crystal & space group & case & functional & result \\
\hline
TiSiH & #63 & - & DFT (r2SCAN) & computed energy gap 0.00 eV \\
barium arsenate & #166 & (01$\bar{1}$5) facet & DFT (r2SCAN) & surface formation energy 0.65 J m⁻² \\